{"compound": "PbBr₂", "space_group": "Cmce", "system": "atomically thin sheet, 2 layers", "method": "DFT-LDA", "cleavage energy [J/m²]": 0.1}
{"compound": "ordered Sn₀.₅Ge₀.₅Se₂", "space_group": "C2/m", "system": "atomically thin sheet, 1 layer", "method": "PBE+D3(BJ)", "cleavage energy [J/m²]": 0.4}
{"compound": "BiSb₃S₃Te₃", "space_group": "Cm", "system": "atomically thin sheet, 1 layer", "method": "PET-MAD-S 1.6+D3(BJ) (machine-learned potential)", "cleavage energy [J/m²]": 0.3}
{"compound": "ScSbSe₂Te", "space_group": "R3m", "system": "atomically thin sheet, 1 layer", "method": "PBE+D3(BJ)", "cleavage energy [J/m²]": 0.5}
{"compound": "ordered HfS₁.₅Se₀.₅", "space_group": "Cm", "system": "atomically thin sheet, 2 layers", "method": "r2SCAN+D3(BJ)", "cleavage energy [J/m²]": 0.3}
{"compound": "ZrTiSe₂Te₂", "space_group": "Pm", "system": "atomically thin sheet, 2 layers", "method": "PBE+D3(BJ)", "cleavage energy [J/m²]": 0.5}
{"compound": "ordered GeS₀.₅Se₀.₅", "space_group": "P2₁/m", "system": "atomically thin sheet, 1 layer", "method": "rev-vdW-DF2", "cleavage energy [J/m²]": 0.5}
{"compound": "NbMoSe₄", "space_group": "Cm", "system": "atomically thin sheet, 1 layer", "method": "vdW-DF-cx", "cleavage energy [J/m²]": 0.5}
{"compound": "InSbSe₃", "space_group": "R3m", "system": "atomically thin sheet, 1 layer", "method": "rVV10", "cleavage energy [J/m²]": 0.4}
{"compound": "SnBiSbTe₄", "space_group": "R3m", "system": "atomically thin sheet, 2 layers", "method": "optB88-vdW", "cleavage energy [J/m²]": 0.4}
{"compound": "GaNbS₂Se₂", "space_group": "Pm", "system": "atomically thin sheet, 1 layer", "method": "SevenNet-l3i5+D3(BJ) (machine-learned potential)", "cleavage energy [J/m²]": 0.5}
{"compound": "MoSeTe", "space_group": "P63mc", "system": "sheet, 1 layer", "method": "PBE+D3(BJ)", "cleavage energy [J/m²]": 0.6}
{"compound": "In₆Se₅S", "space_group": "Cm", "system": "atomically thin sheet, 2 layers", "method": "r2SCAN+D3(BJ)", "cleavage energy [J/m²]": 0.3}
{"compound": "alpha-PtO₂", "space_group": "P3̄m1", "system": "atomically thin sheet, 4 layers", "method": "rev-vdW-DF2", "cleavage energy [J/m²]": 0.4}
{"compound": "brucite MgH₂O₂", "space_group": "P3̄m1", "system": "atomically thin sheet, 1 layer", "method": "rev-vdW-DF2", "cleavage energy [J/m²]": 0.5}
{"compound": "SnSSe", "space_group": "P3̄m1", "system": "atomically thin sheet, 4 layers", "method": "MACE-MPA-0+D3(BJ) (machine-learned potential)", "cleavage energy [J/m²]": 0.4}